Simulation summary

* bare NiSi(010), in the setting Pnma, whose b is the shortest axis, surface Ni atom (bonded to 4 Si, and to C of the adsorbate; level with the adsorbate-free surface's top heavy atom) beside reacted acetic acid (split into C2H3O (on Ni and Si) and OH (on Si)), coverage 0.89 per nm²: r2SCAN on r2SCAN+rVV10 geometries (remark: the thin slab distorts; the surface is metastable, as it has a lower form; other products may be lower) Bader charge of Ni (ground state) -0.43 e, Bader charge of Ni (with the core hole, counting its charge) -0.06 e
* pristine NiAl(110), surface Ni atom (bonded to 6 Al and 4 Ni, and to C of the adsorbate; 0.1 Å below the adsorbate-free surface's top heavy atom; one of 2 alike) beside intact adsorbed CH2, at a coverage of 1.08/nm²: r2SCAN on r2SCAN+rVV10 geometries Bader charge of Ni (ground state) -1.20 e, Bader charge of Ni (with the core hole, counting its charge) -0.50 e, range of the initial-state Ni 2p3/2 shifts over the like atoms (highest less lowest) 0.10 eV